DFT results

According to r2SCAN, a (10-10)-oriented ScAgGe surface [P-62m, no. 189] (9.8 Å thin film) has a WF of 4.24 eV.
At the PBEsol level, 4H-barium ruthenate (remark: doubtful) shows an electronic DOS in a window of about ±0.4 eV centered on the Fermi energy of 0.598 states/eV per atom.
According to PBE+D3(BJ), ZnGeBr<sub>6</sub> [R3, no. 146] has a theoretical energy band gap of 1.33 eV.
At the PBE level, neutral antisite indium on the arsenic sublattice in Pd<sub>5</sub>InAs [P4/mmm, no. 123] (periodic cell with 28 atoms) shows an electronic DOS in a window of about ±0.4 eV centered on the Fermi energy of 0.261 states/eV per atom.
According to PBEsol, a neutral Bi-on-Tl antisite in TlBiSe2 [R-3m] (28-atom cell) has a theoretical highest occupied to lowest unoccupied eigenvalue gap of 0.000 eV.
At the r2SCAN level, substitutional nitrogen on the oxygen site (site 3 of 3) in ordered Cd<sub>0.2</sub>Mg<sub>0.8</sub>O [I-4m2, no. 119] (x_N = 20%) shows a total spin magnetic moment of the cell of 1 μ_B and a largest single-site spin moment (m<sub>max</sub>) of 0.700 μ_B.
According to LDA, the (110) surface of TiSnS4 [Imma] (10.2 Å film) has a theoretical energy band gap of 0.69 eV.
According to HSE06@PBE, a (10-10)-oriented In<sub>3</sub>AlGa<sub>2</sub>N<sub>6</sub> surface [P31m, no. 157] (15.2 Å thin film) has a theoretical energy band gap of 1.62 eV.
According to r2SCAN, the (100) surface of Sr4CuCoN4 [C2/m] (12.4 Å film) has an ionization energy of 1.90 eV.
According to LDA, a neutral H interstitial in Ir4In5Ga3 [P-43m] (48-atom cell, from the pure elements) (remark: doubtful: it includes the strain energy of another functional's geometry) has a defect formation enthalpy ΔH<sub>f</sub> of -0.24 eV.
According to PBEsol+D3(BJ), the (001) surface of CaBi2 [Cmcm] (9.1 Å film) has a WF of 3.65 eV.
At the PBE level, TiV<sub>2</sub>W<sub>3</sub>N<sub>6</sub> [Imm2, no. 44] shows an electronic DOS in a window of about ±0.4 eV centered on the Fermi energy of 0.374 states/eV per atom and a ΔH<sub>mix</sub> relative to VWN<sub>2</sub> (Imm2) and TiWN<sub>2</sub> (Imm2) of -0.854 meV/atom.
According to PBEsol, a neutral Sc vacancy in Cu2InScO4 [P-3m1] (32-atom cell) (remark: doubtful) has a total spin magnetic moment of the cell of 3 μ_B and a largest single-site spin moment (m<sub>max</sub>) of 0.220 μ_B.
At the PBEsol level, ordered Cd<sub>0.5</sub>Zn<sub>0.5</sub>S [P-4m2, no. 115] shows a lattice parameter a of 3.934 Å and a c of 5.662 Å.
At the r2SCAN level, a (100)-oriented costibite cobalt antimony sulfide surface (8.9 Å thin film) (remark: doubtful: it includes the strain energy of another functional's geometry) shows a specific surface energy of 1.28 J/m^2.
At the r2SCAN level, Tl<sub>2</sub>SnF<sub>6</sub> [P-3m1, no. 164] shows a theoretical energy band gap of 4.92 eV.
At the rSCAN level, neutral antisite zirconium on the iron sublattice in C15 ZrFe<sub>2</sub> (supercell size: 24 atoms, chemical potential limit: Zr-rich) (remark: doubtful: it includes the strain energy of another functional's geometry) shows a defect formation enthalpy ΔH<sub>f</sub> of 2.06 eV.
According to revPBE, a 2D slab of antimony(III) sulfide [R-3m, no. 166] (1L) has an ionization energy of 5.73 eV.
According to rev-vdW-DF2, neutral antisite tin on the sulfur sublattice (next to 3 Sn) in SnPtS<sub>2</sub>Se<sub>2</sub> [P3m1, no. 156] (periodic cell with 24 atoms) has an average outward movement of the atoms coordinating the defect site of 0.054 Å and a largest atomic shift in the host crystal of 0.117 Å.
At the WC level, a (110)-oriented HfPdBi surface [I4mm, no. 107] (14.3 Å thin film) (remark: doubtful: it includes the strain energy of another functional's geometry) shows a specific surface energy of 1.18 J/m^2.
Experimentally, undoped CdGeP2 (chalcopyrite, I-42d) has a band gap of 1.8 eV (298 K). At the PBE level, In substituting for Cd in chalcopyrite CdGeP2 [I-42d] (1 in 8) shows a theoretical maximum gap around the Fermi energy of 0.703 eV and a theoretical highest occupied to lowest unoccupied eigenvalue gap of 0.000 eV.
According to PBEsol, Ti<sub>2</sub>RuAl [P4/mmm, no. 123] has a B<sub>0</sub> of 161 GPa.
At the LDA level, substitutional fluorine on the oxygen site (site 2 of 3) in epsilon-molybdic oxide (x_F = 4.17%) (remark: doubtful) shows a total spin magnetic moment of the cell of 0.325 μ_B and a largest single-site spin moment (m<sub>max</sub>) of 0.077 μ_B.
At the MACE-MPA-0 (machine-learned potential) level, lanthanum aluminum germanide [I4<sub>1</sub>md, no. 109] shows a ΔH<sub>f</sub> of -0.72 eV atom⁻¹.